Simulation summary

According to DFT (PBEsol), FePd6Sb (P4/mmm) (+3% biaxial strain in the (001) plane, other dimensions held) has a magnetic moment of 0.58 Bohr magnetons per atom.
According to r2SCAN meta-GGA, Y2GdScS6 (C2/m) has a magnetic moment of 0.70 Bohr magnetons per atom.
According to BEEF-vdW, V2TeSe6 (P-31m) has a magnetic moment of 0.23 Bohr magnetons per atom.
At the TM level, HfMn3Ga8 (P3m1, trigonal) (under 6 GPa) shows a magnetic moment of 0.83 Bohr magnetons per atom.
At the HSE06 hybrid DFT level, ZrCrAs (Pnma, orthorhombic) shows a magnetic moment of 0.00 Bohr magnetons per atom.
At the rev-vdW-DF2 level, CoNi2Pd3 (R32) shows a magnetic moment of 0.72 Bohr magnetons per atom.
At the DFT (PBEsol) level, FeCoPd4Ni10 (C2/m, monoclinic) (-1% [010] uniaxial strain) shows a magnetic moment of 0.74 Bohr magnetons per atom.
At the HSE06 hybrid DFT level, Mn2Rh3Ge (P-3m1, trigonal) (under 6 GPa) shows a magnetic moment of 1.58 Bohr magnetons per atom.
According to DFT (PBEsol), CaMnPH (P63mc, hexagonal) (remark: not the ground state) has a magnetic moment of 0.89 Bohr magnetons per atom.
According to r2SCAN meta-GGA, VAu4 (C2/m) (+1% biaxial strain in the (100) plane) has a magnetic moment of 0.00 Bohr magnetons per atom. Experimentally, unstrained VAu4 (I4/m) has a saturation moment per atom of 0.2 μB (approximate, one of several experimental values).
At the MVS level, vanadium oxydifluoride (VOF2) (Imm2, orthorhombic) (ferromagnetic alignment) shows a magnetic moment of 0.25 Bohr magnetons per atom.
According to TPSS, CrNbCN (P4/mmm, tetragonal) (ε_biax = +2.4% in the (001) plane) has a magnetic moment of 0.00 Bohr magnetons per atom.
According to DFT-LDA, CrPt5P (P4/mmm) (spins 120° spiral) has a magnetic moment of 0.00 Bohr magnetons per atom.
According to HSE06 hybrid DFT, MnIrZn4 (C2/m) has a magnetic moment of 0.00 Bohr magnetons per atom.
According to r²SCAN+rVV10, YInMn2O7 (Imma, orthorhombic) has a magnetic moment of 0.55 Bohr magnetons per atom.
According to DFT-LDA, Fe3Al2Ga (P-3m1, trigonal) has a magnetic moment of 0.32 Bohr magnetons per atom.